Simulation summary

| Compound | Space group | Case | Method | Remark | Result |
|---|---|---|---|---|---|
| KNaTaNbO6 | No. 47 | - | rSCAN | doubtful: it includes the strain energy of another functional's geometry | formation energy per atom -2.79 eV/atom |
| InAl2P2As | No. 8 | (010) face, film thickness 8.0 Å | HSE06 hybrid DFT | - | mean nearest-neighbour (NN) spacing 2.386 angstrom; film thickness measured between the outermost atomic centers 6.583 angstrom; shortest nearest-neighbor distance 2.317 angstrom |
| Hf4ZnAlN2 | No. 187 | (11-20) face, film thickness 8.0 Å | AM05 | - | workfunction 2.62 eV |
| Cd4Hg4S5Te3 | No. 6 | As replacing Te (As_Te) (site 1 of 3), 1 in every 6 substituted | HSE06 hybrid DFT | - | computed energy gap between occupied and unoccupied states 0.000 eV |